Relaxed structures from a DFT study of a Ga vacancy near the interface of Si3N4 on the polar faces of Al0.25Ga0.75N

They can include metastable forms and reference structures, such as a clean host or a free molecule. Learned potentials proposed many of the starting structures, and made any amorphous part.

A periodic cell (Al20Ga54H21N146Si50, charge -1, net moment 2 μB), relaxed in HSE06:
291
Lattice="11.4786 0 0 -0.4415 11.4701 0 -0.3003 -0.2072 23.7841" pbc="T T T"
H 7.275 10.304 0.013
N 10.2 1.199 0.467
N 0.043 6.63 0.531
N 9.175 4.409 0.674
N 6.992 1.978 0.792
N 3.833 2.712 0.833
N 0.753 3.519 0.835
N 6.094 5.024 0.765
N 2.127 8.896 0.839
N 10.563 9.674 0.829
N 4.305 11.074 0.767
N 1.637 0.414 0.945
N 3.104 5.803 0.946
N 8.312 7.37 0.918
N 5.248 8.037 0.914
N 7.468 10.416 0.996
Ga 8.74 2.501 1.254
Al 9.248 10.964 1.314
Ga 6.542 0.272 1.428
Ga 3.36 0.891 1.442
Al 0.407 1.675 1.362
Ga 5.691 3.189 1.407
Ga 10.954 4.872 1.407
Ga 1.792 7.046 1.392
Ga 10.144 7.848 1.36
Al 0.843 10.185 1.418
Ga 2.581 4.098 1.467
Ga 7.84 5.577 1.459
Al 4.763 6.265 1.464
Ga 3.903 9.322 1.498
Ga 6.994 8.623 1.556
N 9.221 10.934 3.224
N 0.357 1.748 3.274
N 8.791 2.51 3.254
N 10.962 4.842 3.304
N 10.106 7.828 3.307
N 0.864 10.07 3.32
N 6.523 0.206 3.371
N 3.489 0.951 3.385
N 5.661 3.319 3.358
N 2.573 4.053 3.409
N 7.831 5.543 3.366
N 4.831 6.325 3.376
N 1.739 7.11 3.365
N 6.948 8.618 3.449
N 3.898 9.321 3.419
Ga 1.682 0.435 3.923
Ga 10.095 1.233 3.943
Ga 6.997 2.012 3.935
Al 3.042 5.831 3.94
Ga 10.54 9.619 3.897
Ga 3.901 2.755 3.994
Ga 0.795 3.524 3.977
Ga 9.207 4.291 3.958
Al 6.1 5.057 3.988
Al 5.222 8.076 4.024
Al 2.139 8.842 3.997
Ga 7.448 10.426 3.972
Ga 4.342 11.138 4.037
Ga -0.035 6.605 4.083
Ga 8.342 7.346 4.064
N 10.58 9.872 5.818
N 1.696 0.438 5.899
N 10.085 1.221 5.899
N 6.984 1.95 5.906
N 3.891 2.738 5.934
N 0.778 3.495 5.928
N 9.256 4.288 5.903
N 6.112 5.014 5.868
N 3.046 5.829 5.857
N 0.102 6.44 5.936
N 8.221 7.347 5.925
N 5.162 8.136 5.898
N 2.169 8.843 5.9
N 7.4 10.457 5.924
N 4.361 11.127 5.989
Al 6.537 0.21 6.532
Ga 8.757 2.51 6.508
Ga 5.665 3.256 6.53
Ga 2.561 4.053 6.509
Al 10.999 4.817 6.505
Ga 7.899 5.593 6.482
Ga 4.802 6.314 6.507
Al 1.718 7.062 6.476
Ga 6.978 8.618 6.491
Al 3.888 9.357 6.524
Ga 3.45 0.961 6.561
Ga 0.382 1.714 6.555
Ga 0.867 10.113 6.569
Ga 9.154 10.923 6.564
N 6.533 0.216 8.442
N 10.994 4.768 8.421
N 7.826 5.539 8.436
N 1.754 7.094 8.384
N 3.916 9.332 8.421
N 3.423 0.999 8.53
N 0.416 1.686 8.536
N 8.754 2.5 8.457
N 5.629 3.277 8.496
N 2.613 4.002 8.482
N 4.837 6.313 8.48
N 6.926 8.639 8.455
N 0.853 10.188 8.535
N 9.201 10.919 8.509
N 10.106 7.922 8.71
Ga 9.201 4.312 9.017
Al 6.11 5.027 9.041
Ga -0.008 6.577 8.956
Ga 8.275 7.352 8.956
Al 5.216 8.089 9.023
Ga 10.083 1.244 9.108
Ga 6.979 1.998 9.087
Al 3.897 2.757 9.097
Ga 0.845 3.507 9.118
Ga 3.035 5.808 9.079
Ga 2.156 8.847 9.114
Ga 7.416 10.404 9.089
Ga 4.309 11.132 9.062
Al 1.723 0.455 9.17
Ga 10.57 9.746 9.218
N 9.196 4.31 10.95
N 6.128 4.999 10.943
N -0.013 6.64 10.922
N 8.34 7.382 10.9
N 5.207 8.084 10.918
N 3.903 2.764 11.003
N 2.967 5.839 11.036
N 4.265 11.047 11.009
N 1.692 0.453 11.099
N 10.067 1.297 11.056
N 7.037 1.979 11.065
N 0.822 3.494 11.126
N 2.177 8.808 11.085
N 7.43 10.412 11.056
N 10.56 9.77 11.234
Ga 10.97 4.868 11.501
Ga 4.783 6.269 11.55
Ga 6.465 0.167 11.591
Al 0.353 1.711 11.644
Al 8.785 2.58 11.571
Ga 5.67 3.23 11.619
Ga 7.865 5.62 11.56
Ga 10.099 7.896 11.577
Ga 6.983 8.592 11.55
Al 3.926 9.263 11.598
Ga 3.481 0.969 11.702
Al 1.667 7.07 11.661
Ga 2.603 4.059 11.773
Ga 9.127 11.033 11.76
Ga 0.946 10.12 11.872
H 0.235 1.511 13.224
H 3.738 1.133 13.291
N 6.093 0.022 13.426
N 8.94 2.945 13.381
N 10.797 5.199 13.44
N 6.974 8.273 13.444
N 8.077 5.768 13.483
N 5.008 6.101 13.453
N 1.386 7.156 13.541
N 9.985 7.809 13.479
N 4.053 8.685 13.555
N 5.567 3.14 13.732
N 2.947 4.278 13.656
N 9.015 0.009 13.814
N 1.573 9.833 13.821
H 6.538 3.392 13.945
H -0.016 4.535 13.857
Si 9.154 4.567 13.914
H 4.259 9.617 13.945
Si 8.391 7.408 13.994
Si 5.485 7.611 14.034
Si -0.221 6.839 14.101
Si 4.546 4.652 14.21
H 0.449 2.651 14.298
Si 2.378 8.345 14.309
Si 5.597 1.354 14.445
H 9.312 10.986 14.363
Si 6.95 11.2 14.489
Si 8.835 1.73 14.566
N 0.553 3.39 15.005
N 7.254 1.395 15.149
Si 2.172 3.908 15.12
Si 0.897 10.606 15.113
N 1.525 0.807 15.381
N 10.672 10.656 15.532
N 9.206 4.323 15.584
N 3.365 2.746 15.706
N 5.684 7.658 15.748
N 8.459 7.857 15.705
N 4.655 0.476 15.77
N 10.097 1.842 15.765
N 6.583 10.184 15.786
N 4.694 4.839 15.944
N -0.393 6.792 15.858
Si 10.615 3.464 16.017
N 2.802 8.048 16.003
Si -0.099 0.813 16.134
Si 3.022 1.186 16.143
H 9.044 5.114 16.19
N 1.94 5.256 16.25
Si 7.03 8.593 16.284
Si 9.801 7.585 16.741
Si 4.368 7.934 16.741
Si 4.527 3.35 16.838
N 1.28 10.025 16.751
Si 5.264 10.872 16.775
H 6.405 2.059 16.919
Si 0.484 5.755 16.999
Si 3.432 5.4 17.052
Si -0.37 10.205 17.151
Si 2.505 9.162 17.444
N 4.237 9.58 17.372
N 11.062 4.218 17.46
N 5.682 2.366 17.575
H 6.81 6.055 17.691
N 2.586 1.364 17.787
N 10.293 8.919 17.784
N -0.148 0.32 17.858
N 9.399 6.435 17.937
N 4.048 6.708 17.947
N 6.837 0.128 18.029
N 7.077 8.775 18
N 3.49 4.012 18.057
H 2.028 0.63 18.192
N 0.6 6.752 18.432
H 8.739 2.149 18.531
Si 7.929 5.998 18.647
Si 7.362 10.368 18.726
Si 2.673 2.737 18.797
Si 10.06 3.896 18.901
Si 5.896 1.29 19.007
N 9.65 2.215 18.974
N 8.354 4.435 19.196
Si 10.567 6.518 19.223
N 2.106 8.848 19.18
Si 10.363 0.691 19.277
N 8.972 10.679 19.348
Si 10.102 9.302 19.484
Si 6.5 8.131 19.566
Si 4.271 6.283 19.668
N 4.976 -0.059 19.804
N 1.301 3.036 19.824
Si 1.598 7.268 19.785
N 10.932 4.983 19.924
N 3.82 2.297 19.972
N 5.42 4.91 20.021
N 2.56 5.866 20.121
N 7.496 6.866 20.095
N 4.892 7.931 20.114
N 6.397 2.492 20.219
N 9.893 7.778 20.163
N 6.636 9.76 20.165
Si 7.104 4.062 20.296
N 2.136 0.325 20.355
N -0.029 9.894 20.43
Si 1.717 10.068 20.419
Si 1.122 4.662 20.47
Si 4.894 3.373 20.613
Si 4.782 9.748 20.648
Si 3.769 0.736 20.654
Si 1.127 1.604 20.907
H -0.386 10.708 20.945
N 10.988 0.938 20.995
Si 8.692 7.376 21.318
H 0.144 8.22 21.342
N 0.692 7.363 21.392
N 3.139 9.895 21.51
Si 7.261 10.098 21.765
N 8.373 0.281 22.014
N 7.347 4.327 22.03
N 0.769 4.829 22.179
N 9.544 6.03 22.206
N 8.2 8.748 22.162
N 5.528 10.155 22.245
N 4.066 0.943 22.328
N 4.508 3.643 22.266
H 7.572 0.822 22.354
Si 9.811 1.256 22.386
N 1.669 2.301 22.39
N 10.109 3.035 22.378
H 5.459 6.132 22.39
Si -0.169 6.24 22.503
Si 8.957 4.406 22.693
Si 5.763 4.747 22.802
Si 4.05 10.831 22.807
Si 3.421 2.413 22.9
Si 0.368 3.35 22.9
H 1.897 8.67 23.604
H 10.212 9.437 23.592
H 7.962 7.321 23.694
H 4.977 7.876 23.68

A periodic cell (Al20Ga54H21N146Si50, charge -2, net moment 1 μB), relaxed in HSE06:
291
Lattice="11.4786 0 0 -0.4415 11.4701 0 -0.3003 -0.2072 23.7841" pbc="T T T"
H 7.276 10.319 0.005
N 10.201 1.195 0.463
N 0.044 6.626 0.523
N 9.174 4.403 0.665
N 6.991 1.974 0.784
N 3.834 2.708 0.83
N 0.755 3.514 0.829
N 6.093 5.019 0.759
N 2.128 8.894 0.831
N 10.563 9.672 0.822
N 4.306 11.07 0.765
N 1.638 0.41 0.935
N 3.106 5.798 0.928
N 8.31 7.367 0.906
N 5.244 8.033 0.904
N 7.469 10.418 0.988
Ga 8.738 2.497 1.258
Al 9.25 10.96 1.317
Ga 6.543 0.271 1.433
Ga 3.359 0.887 1.445
Al 0.409 1.671 1.363
Ga 5.692 3.186 1.409
Ga 10.953 4.865 1.401
Ga 1.796 7.043 1.386
Ga 10.143 7.846 1.356
Al 0.843 10.182 1.418
Ga 2.583 4.098 1.469
Ga 7.839 5.572 1.451
Al 4.761 6.261 1.462
Ga 6.991 8.623 1.544
Ga 3.902 9.319 1.5
N 9.222 10.929 3.222
N 0.359 1.743 3.272
N 8.791 2.504 3.251
N 10.96 4.832 3.291
N 1.746 7.109 3.35
N 10.105 7.822 3.295
N 0.864 10.067 3.316
N 6.524 0.204 3.371
N 3.488 0.948 3.384
N 5.661 3.314 3.357
N 2.574 4.053 3.406
N 7.829 5.532 3.35
N 4.83 6.322 3.371
N 6.942 8.62 3.43
N 3.898 9.319 3.416
Ga 1.681 0.43 3.934
Ga 10.097 1.228 3.949
Ga 6.998 2.009 3.944
Al 3.041 5.831 3.949
Ga 10.54 9.609 3.902
Ga 3.9 2.752 3.999
Ga 0.793 3.522 3.984
Ga 9.207 4.289 3.96
Al 6.102 5.055 3.992
Ga 8.332 7.338 4.047
Al 5.225 8.074 4.028
Al 2.138 8.838 4
Ga 7.449 10.42 3.976
Ga 4.342 11.134 4.042
Ga -0.031 6.595 4.07
N 10.584 9.881 5.814
N 1.698 0.434 5.901
N 10.086 1.219 5.899
N 6.985 1.947 5.908
N 3.891 2.736 5.935
N 0.78 3.487 5.93
N 9.258 4.285 5.898
N 6.112 5.006 5.868
N 3.053 5.828 5.859
N 0.126 6.412 5.9
N 8.188 7.331 5.885
N 5.161 8.136 5.897
N 2.168 8.841 5.898
N 7.403 10.453 5.922
N 4.362 11.125 5.99
Al 6.541 0.204 6.537
Ga 8.762 2.511 6.514
Ga 5.666 3.255 6.536
Ga 2.561 4.055 6.514
Al 11.003 4.822 6.51
Ga 7.904 5.599 6.492
Ga 4.808 6.313 6.513
Al 1.711 7.058 6.484
Ga 6.989 8.609 6.503
Al 3.887 9.352 6.53
Ga 3.45 0.959 6.569
Ga 0.383 1.71 6.563
Ga 0.863 10.106 6.586
Ga 9.158 10.917 6.577
N 6.534 0.217 8.444
N 10.996 4.784 8.422
N 7.836 5.555 8.44
N 1.75 7.095 8.385
N 3.921 9.331 8.425
N 3.427 1.003 8.534
N 0.42 1.694 8.54
N 8.758 2.506 8.46
N 5.634 3.282 8.5
N 2.615 4.005 8.484
N 4.839 6.314 8.483
N 6.936 8.636 8.458
N 0.864 10.2 8.54
N 9.203 10.934 8.512
N 10.121 7.958 8.655
Ga 9.207 4.326 9.017
Al 6.125 5.04 9.041
Ga -0.066 6.648 8.952
Ga 8.368 7.388 8.956
Al 5.231 8.089 9.024
Ga 10.087 1.243 9.111
Ga 6.985 2 9.086
Al 3.9 2.762 9.098
Ga 0.839 3.525 9.117
Ga 3.026 5.818 9.078
Ga 2.151 8.845 9.112
Ga 7.427 10.398 9.085
Ga 4.311 11.13 9.062
Al 1.722 0.456 9.176
Ga 10.557 9.68 9.175
N 6.129 4.995 10.944
N 0.007 6.621 10.943
N 8.314 7.371 10.921
N 5.205 8.085 10.922
N 3.905 2.764 11.006
N 9.198 4.309 10.955
N 2.975 5.838 11.038
N 4.267 11.047 11.011
N 1.701 0.46 11.11
N 10.071 1.301 11.06
N 7.04 1.977 11.067
N 0.825 3.491 11.128
N 2.176 8.808 11.09
N 7.434 10.411 11.056
N 10.567 9.782 11.25
Ga 10.975 4.872 11.5
Ga 4.788 6.269 11.544
Ga 10.099 7.893 11.515
Ga 6.473 0.162 11.585
Al 0.356 1.713 11.643
Al 8.789 2.582 11.572
Ga 5.675 3.232 11.612
Ga 7.865 5.624 11.562
Ga 6.986 8.587 11.55
Al 3.923 9.262 11.595
Ga 3.489 0.97 11.698
Al 1.667 7.064 11.662
Ga 9.143 11.023 11.743
Ga 2.602 4.061 11.766
Ga 0.932 10.117 11.863
H 0.235 1.522 13.228
H 3.789 1.146 13.298
N 6.092 0.01 13.422
N 8.934 2.943 13.386
N 10.792 5.193 13.447
N 8.069 5.764 13.495
N 5.006 6.1 13.454
N 1.392 7.151 13.549
N 9.986 7.804 13.457
N 6.972 8.28 13.454
N 4.054 8.681 13.56
N 5.568 3.14 13.73
N 2.947 4.272 13.656
N 9.008 0.013 13.821
N 1.583 9.831 13.828
H 6.538 3.389 13.945
H -0.02 4.532 13.861
Si 9.149 4.566 13.916
H 4.261 9.615 13.945
Si 8.397 7.409 13.978
Si 5.487 7.609 14.033
Si -0.227 6.841 14.084
Si 4.548 4.649 14.204
H 0.446 2.651 14.294
Si 2.38 8.341 14.309
Si 5.58 1.346 14.425
H 9.306 10.985 14.359
Si 6.946 11.198 14.488
Si 8.826 1.726 14.566
N 0.555 3.38 15.01
N 7.24 1.392 15.146
Si 2.172 3.903 15.116
Si 0.9 10.601 15.114
N 1.524 0.803 15.382
N 10.675 10.651 15.534
N 9.202 4.318 15.589
N 3.363 2.74 15.707
N 8.464 7.86 15.699
N 4.65 0.467 15.769
N 10.091 1.838 15.769
N 5.685 7.652 15.751
N 6.581 10.182 15.788
N 4.694 4.834 15.943
N -0.391 6.792 15.852
Si 10.612 3.459 16.014
N 2.803 8.044 16.01
Si -0.101 0.811 16.128
Si 3.021 1.179 16.142
H 9.05 5.115 16.189
N 1.941 5.251 16.25
Si 7.033 8.59 16.275
Si 9.803 7.584 16.732
Si 4.371 7.93 16.742
Si 4.527 3.345 16.834
N 1.283 10.027 16.758
Si 5.262 10.868 16.77
H 6.396 2.046 16.907
Si 3.434 5.395 17.049
Si 0.483 5.756 16.99
Si -0.367 10.204 17.151
Si 2.507 9.158 17.442
N 4.24 9.576 17.378
N 11.061 4.216 17.458
N 5.682 2.359 17.57
H 6.81 6.054 17.686
N 2.587 1.358 17.788
N 10.296 8.916 17.783
N -0.148 0.319 17.858
N 9.4 6.436 17.933
N 4.05 6.702 17.948
N 6.84 0.125 18.028
N 7.08 8.771 17.996
N 3.492 4.008 18.056
H 2.024 0.625 18.189
N 0.602 6.748 18.429
H 8.747 2.144 18.513
Si 7.931 5.997 18.64
Si 7.363 10.363 18.721
Si 2.673 2.733 18.793
Si 10.06 3.894 18.894
Si 5.899 1.286 19.002
N 9.648 2.212 18.974
N 8.352 4.433 19.189
Si 10.568 6.515 19.216
N 2.109 8.842 19.181
Si 10.363 0.688 19.275
N 8.973 10.675 19.347
Si 10.104 9.298 19.48
Si 6.5 8.128 19.56
Si 4.27 6.279 19.665
N 4.977 -0.06 19.803
N 1.299 3.031 19.819
Si 1.598 7.263 19.781
N 10.93 4.98 19.92
N 3.815 2.296 19.974
N 5.42 4.907 20.018
N 2.56 5.861 20.119
N 7.497 6.862 20.09
N 4.894 7.927 20.113
N 6.395 2.489 20.213
N 9.895 7.774 20.16
N 6.636 9.756 20.161
Si 7.103 4.06 20.289
N 2.138 0.319 20.355
N -0.027 9.891 20.428
Si 1.719 10.062 20.418
Si 1.12 4.657 20.465
Si 4.893 3.369 20.61
Si 4.783 9.746 20.646
Si 3.771 0.734 20.652
Si 1.128 1.6 20.903
H -0.384 10.704 20.943
N 10.989 0.933 20.993
Si 8.693 7.37 21.312
H 0.146 8.215 21.341
N 0.693 7.357 21.39
N 3.141 9.891 21.509
Si 7.263 10.093 21.76
N 8.374 0.276 22.013
N 7.347 4.322 22.024
N 0.768 4.824 22.173
N 9.544 6.025 22.199
N 8.202 8.744 22.153
N 5.53 10.152 22.242
N 4.068 0.939 22.326
N 4.509 3.639 22.262
H 7.576 0.814 22.367
Si 9.812 1.252 22.387
N 1.671 2.298 22.385
N 10.111 3.03 22.372
H 5.467 6.128 22.383
Si -0.168 6.235 22.5
Si 8.957 4.4 22.688
Si 5.764 4.742 22.799
Si 4.053 10.828 22.808
Si 3.423 2.409 22.899
Si 0.37 3.345 22.897
H 1.901 8.672 23.597
H 10.213 9.439 23.585
H 7.962 7.315 23.683
H 4.965 7.87 23.67

A periodic cell (Al20Ga54H21N146Si50, charge -3), relaxed in HSE06:
291
Lattice="11.4786 0 0 -0.4415 11.4701 0 -0.3003 -0.2072 23.7841" pbc="T T T"
H 7.272 10.306 0.001
N 10.203 1.196 0.459
N 0.047 6.629 0.522
N 9.176 4.406 0.665
N 6.994 1.975 0.778
N 3.835 2.71 0.831
N 0.757 3.516 0.83
N 6.096 5.02 0.761
N 2.131 8.895 0.829
N 10.566 9.675 0.816
N 4.308 11.071 0.765
N 1.639 0.412 0.917
N 3.109 5.8 0.923
N 8.314 7.371 0.908
N 5.247 8.034 0.908
N 7.47 10.415 0.982
Ga 8.739 2.498 1.269
Al 9.252 10.956 1.327
Ga 6.548 0.271 1.438
Al 0.412 1.667 1.37
Ga 5.697 3.184 1.416
Ga 10.955 4.869 1.409
Ga 1.799 7.046 1.394
Ga 10.147 7.858 1.377
Al 0.843 10.185 1.426
Ga 3.354 0.886 1.453
Ga 2.586 4.102 1.476
Ga 7.844 5.578 1.46
Al 4.762 6.264 1.47
Ga 3.903 9.32 1.507
Ga 6.995 8.624 1.556
N 9.217 10.939 3.213
N 0.363 1.743 3.272
N 8.793 2.509 3.252
N 10.963 4.834 3.295
N 10.113 7.832 3.298
N 0.881 10.07 3.306
N 6.526 0.208 3.371
N 3.492 0.952 3.384
N 5.664 3.318 3.358
N 2.576 4.056 3.409
N 7.832 5.536 3.354
N 4.832 6.324 3.375
N 1.749 7.11 3.352
N 6.948 8.623 3.437
N 3.907 9.321 3.418
Ga 1.681 0.421 3.955
Ga 10.1 1.219 3.963
Ga 7.003 2.011 3.95
Ga 3.902 2.753 4.005
Ga 0.794 3.52 3.99
Ga 9.209 4.292 3.966
Al 6.106 5.059 3.997
Al 3.04 5.835 3.959
Al 5.232 8.079 4.036
Al 2.138 8.845 4.005
Ga 10.553 9.631 3.997
Ga 7.463 10.426 3.983
Ga 4.346 11.138 4.047
Ga -0.037 6.611 4.082
Ga 8.353 7.35 4.061
N 10.573 9.818 5.832
N 1.729 0.455 5.908
N 10.075 1.249 5.904
N 6.984 1.952 5.912
N 3.898 2.744 5.939
N 0.784 3.483 5.934
N 9.255 4.292 5.904
N 6.107 5.004 5.872
N 3.056 5.832 5.866
N 0.138 6.391 5.905
N 8.165 7.315 5.891
N 5.161 8.143 5.904
N 2.169 8.845 5.897
N 7.412 10.46 5.924
N 4.372 11.13 5.994
Al 6.555 0.203 6.535
Ga 8.766 2.512 6.515
Ga 5.667 3.256 6.538
Ga 2.559 4.057 6.513
Al 11.005 4.812 6.511
Ga 7.899 5.593 6.496
Ga 4.81 6.32 6.512
Al 1.708 7.07 6.48
Ga 7 8.621 6.498
Al 3.878 9.358 6.526
Ga 0.784 10.103 6.536
Ga 9.232 10.873 6.529
Ga 3.455 0.963 6.569
Ga 0.383 1.695 6.55
N 6.537 0.218 8.447
N 10.996 4.775 8.427
N 7.832 5.547 8.447
N 1.75 7.094 8.387
N 3.921 9.333 8.427
N 3.432 1.005 8.542
N 0.422 1.691 8.541
N 8.755 2.508 8.467
N 5.633 3.281 8.506
N 2.616 4.005 8.488
N 4.84 6.314 8.487
N 6.936 8.636 8.46
N 0.864 10.202 8.531
N 9.206 10.934 8.501
N 10.115 7.932 8.775
Ga 9.206 4.323 9.02
Al 6.123 5.037 9.042
Ga -0.057 6.632 8.958
Ga 8.353 7.379 8.963
Al 5.23 8.092 9.02
Ga 10.087 1.236 9.097
Ga 6.987 1.998 9.085
Al 3.9 2.761 9.096
Ga 0.84 3.516 9.111
Ga 3.026 5.82 9.075
Ga 2.142 8.853 9.096
Ga 10.56 9.684 9.136
Ga 7.44 10.399 9.067
Ga 4.314 11.13 9.055
Al 1.722 0.449 9.163
N 6.125 4.991 10.948
N 8.292 7.361 10.933
N 5.201 8.086 10.922
N 3.906 2.763 11.01
N 9.196 4.307 10.961
N 2.978 5.836 11.039
N 0.02 6.601 10.954
N 4.269 11.045 11.011
N 1.708 0.459 11.114
N 10.072 1.301 11.057
N 7.039 1.974 11.071
N 0.827 3.485 11.13
N 2.174 8.806 11.087
N 7.436 10.408 11.05
N 10.57 9.784 11.249
Ga 10.977 4.862 11.503
Ga 4.788 6.269 11.54
Ga 10.098 7.888 11.462
Ga 6.98 8.589 11.549
Ga 6.478 0.156 11.579
Al 0.356 1.708 11.637
Al 8.79 2.577 11.57
Ga 5.676 3.23 11.611
Ga 7.86 5.617 11.567
Al 3.918 9.26 11.587
Ga 3.496 0.968 11.684
Al 1.671 7.062 11.662
Ga 9.15 11.017 11.722
Ga 2.599 4.06 11.761
Ga 0.926 10.113 11.85
H 0.235 1.524 13.225
H 3.851 1.164 13.306
N 6.087 -0.009 13.416
N 8.929 2.941 13.388
N 9.983 7.801 13.435
N 10.788 5.19 13.452
N 8.062 5.762 13.502
N 5.003 6.1 13.454
N 6.969 8.283 13.457
N 1.393 7.15 13.552
N 4.052 8.678 13.561
N 5.563 3.142 13.726
N 2.944 4.269 13.656
N 8.999 0.016 13.826
N 1.586 9.832 13.831
H 6.533 3.384 13.95
H -0.024 4.531 13.867
Si 9.145 4.564 13.917
H 4.261 9.615 13.938
Si 8.399 7.411 13.966
Si 5.486 7.609 14.031
Si -0.232 6.844 14.071
Si 4.546 4.647 14.199
H 0.441 2.649 14.292
Si 2.378 8.341 14.307
Si 5.549 1.333 14.399
H 9.299 10.984 14.354
Si 6.938 11.199 14.486
Si 8.812 1.722 14.565
N 0.551 3.374 15.013
N 7.22 1.392 15.135
Si 2.168 3.9 15.114
Si 0.898 10.599 15.113
N 1.518 0.802 15.382
N 10.673 10.648 15.536
N 9.197 4.316 15.591
N 3.357 2.736 15.707
N 8.466 7.865 15.693
N 4.638 0.458 15.766
N 10.081 1.836 15.771
N -0.394 6.795 15.847
N 5.683 7.65 15.752
N 6.576 10.182 15.788
N 4.69 4.831 15.94
Si 10.607 3.456 16.013
N 2.802 8.043 16.013
Si -0.109 0.809 16.125
Si 3.015 1.175 16.143
H 9.052 5.118 16.187
N 1.938 5.248 16.249
Si 7.032 8.59 16.27
Si 9.802 7.587 16.726
Si 4.37 7.929 16.742
Si 4.523 3.342 16.829
N 1.284 10.03 16.761
Si 5.258 10.867 16.767
H 6.385 2.037 16.893
Si 3.432 5.393 17.046
Si 0.48 5.757 16.984
Si -0.367 10.205 17.153
Si 2.506 9.156 17.442
N 4.239 9.573 17.381
N 11.058 4.217 17.455
N 5.678 2.354 17.564
H 6.81 6.054 17.683
N 2.582 1.358 17.789
N 10.296 8.917 17.782
N -0.151 0.32 17.858
N 9.399 6.438 17.93
N 4.05 6.699 17.946
N 6.838 0.125 18.025
N 7.081 8.771 17.994
N 3.491 4.006 18.053
H 2.019 0.627 18.191
N 0.601 6.748 18.426
H 8.746 2.144 18.51
Si 7.93 5.998 18.637
Si 7.361 10.363 18.718
Si 2.671 2.733 18.793
Si 10.058 3.895 18.892
Si 5.898 1.287 18.997
N 9.647 2.213 18.973
N 8.351 4.434 19.186
Si 10.567 6.517 19.214
N 2.106 8.841 19.181
Si 10.362 0.69 19.277
N 8.971 10.676 19.345
Si 10.102 9.299 19.479
Si 6.5 8.129 19.559
Si 4.27 6.279 19.664
N 4.975 -0.057 19.798
N 1.296 3.033 19.817
Si 1.596 7.263 19.781
N 10.929 4.981 19.916
N 3.814 2.297 19.973
N 5.418 4.907 20.014
N 2.559 5.861 20.117
N 7.496 6.863 20.087
N 4.894 7.927 20.11
N 6.395 2.492 20.207
N 9.894 7.775 20.157
N 6.634 9.758 20.157
Si 7.103 4.061 20.29
N 2.136 0.321 20.354
N -0.029 9.892 20.426
Si 1.718 10.064 20.417
Si 1.116 4.657 20.466
Si 4.893 3.37 20.61
Si 4.782 9.75 20.644
Si 3.769 0.735 20.652
Si 1.126 1.602 20.905
H -0.386 10.706 20.941
N 10.989 0.934 20.992
Si 8.694 7.37 21.312
H 0.146 8.215 21.34
N 0.692 7.357 21.386
N 3.141 9.895 21.505
Si 7.261 10.098 21.759
N 8.373 0.28 22.01
N 7.348 4.322 22.022
N 8.199 8.746 22.143
N 0.765 4.825 22.171
N 9.544 6.026 22.195
N 5.528 10.156 22.236
N 4.069 0.941 22.323
N 4.511 3.639 22.261
H 7.579 0.81 22.386
Si 9.812 1.253 22.397
N 1.673 2.303 22.382
N 10.113 3.032 22.369
H 5.467 6.123 22.381
Si -0.168 6.237 22.508
Si 8.958 4.4 22.692
Si 5.765 4.741 22.806
Si 4.053 10.83 22.811
Si 3.424 2.41 22.904
Si 0.37 3.347 22.901
H 1.905 8.67 23.595
H 10.217 9.44 23.58
H 7.966 7.318 23.685
H 4.97 7.869 23.674
